{"compound": "La5Si3O", "space_group": "P63/mcm", "system": "Cl-on-O substitution, 1 out of 4", "method": "BLYP", "DOS near E_F (about ±0.4 eV) [states/eV per atom]": 0.719}
{"compound": "Ti2NAs", "space_group": "P63/mmc", "system": "Pb substituting for Ti, 1 in 16", "method": "mBEEF", "DOS near E_F (about ±0.4 eV) [states/eV per atom]": 0.429}
{"compound": "Cu3Au-type PdCu3", "system": "Mo-on-Pd substitution, 1 out of 8", "method": "MS-B86bl", "DOS near E_F (about ±0.4 eV) [states/eV per atom]": 0.511}
{"compound": "Y2HfN3", "space_group": "I4/mmm", "method": "DFT-PBEsol", "DOS near E_F (about ±0.4 eV) [states/eV per atom]": 0.178}
{"compound": "Y8FeSb3Te4", "space_group": "R-3m", "method": "SG4", "DOS near E_F (about ±0.4 eV) [states/eV per atom]": 0.567}
{"compound": "Nb3WV2C6", "space_group": "Pm", "method": "OFR2", "DOS near E_F (about ±0.4 eV) [states/eV per atom]": 0.454}
{"compound": "Ca2Ag", "space_group": "I4/mcm", "method": "DFT-HSE06", "DOS near E_F (about ±0.4 eV) [states/eV per atom]": 0.621}
{"compound": "Cu2HgGeSe2Te2", "space_group": "C2", "system": "Cd-on-Hg substitution, 1 out of 4", "method": "DFT-PBEsol", "DOS near E_F (about ±0.4 eV) [states/eV per atom]": 0.142}